Simulation summary

crystal, symmetry, case, theory, remark, result
SrPb3, Pm-3m, -, LDA, -, density of states within about 0.2 eV of the Fermi energy 0.313 states/eV per atom
HfZr2TiO8, C222, -, PBEsol, doubtful, directional harmonic mean hole mass ⟨1/mh*⟩⁻¹ 2.792 m_e
Ga6Ir6Mg, P6/mmm, pressurized to 8 GPa, PBEsol, -, relative volume change -3.683 %
GaIn3N4, Pm, "uniaxially strained by +1.6% along [010], zero transverse strain", PBEsol, -, E_strain 2.391 meV per atom; tension-positive uniaxial stress 3.511 GPa
Fe3Mn, Cmmm, -, SevenNet-l3i5 (machine-learned potential), -, K0 103 GPa
Fe3PdPt, P4mm, -, PBEsol, -, ρ 12.09 g/cm^3; mean nearest-neighbour (NN) spacing 2.580 Å; lattice parameter a 2.696 Å; lattice parameter c 17.73 Å; average Pd-site bond length (12 nearest neighbors) 2.662 Å
CdI2-type nickel ditelluride, -, -, LDA, -, density of states within about 0.2 eV of the Fermi energy 0.566 states/eV per atom; average Fermi velocity 5.738 10⁵ m/s
AgHf2, I4/mmm, -, LDA, without LO-TO splitting, highest-frequency Γ mode without LO–TO splitting 163 cm^-1
Zr2CSi, R-3m, at 2 GPa, PBE, -, lattice parameter c 19.98 Å; ρ 5.799 g/cm^3; mean nearest-neighbour (NN) spacing 2.433 Å
BaO6SrZr2, R3m, -, r2SCAN, -, me* 0.53 m_e
AgBiPtRh, F-43m, -, PBEsol, -, calculated band-gap energy 0.00 eV
1T-PtS2, P-3m1, on the lattice of PtSe2, PBE+D3(BJ), -, lowest zone-center optical phonon frequency (negative if imaginary) 250.6 cm^-1
Co3Ru2Zn5, P-6m2, -, PBE, -, ρ 8.877 g/cm^3; mean nearest-neighbour (NN) spacing 2.573 Å; lattice parameter a 2.671 Å; lattice parameter c 21.38 Å; average Zn-site bond length (12 nearest neighbors) 2.704 Å
tetragonal rutile vanadium(IV) oxide, -, +2% isotropic strain within the (001) plane, PBEsol, doubtful, E_strain 10.03 meV per atom
Ag2AlGaO4, C2/m, using the Na2GaAlO4 cell parameters, rSCAN, doubtful, directional harmonic mean hole mass ⟨1/mh*⟩⁻¹ 0.985 m_e
Sb2Se2Te, R-3m, +2% isotropic strain within the (0001) plane, PET-MAD-S 1.6+D3(BJ) (machine-learned potential), without LO-TO splitting, highest-frequency Γ mode without LO–TO splitting 198 cm^-1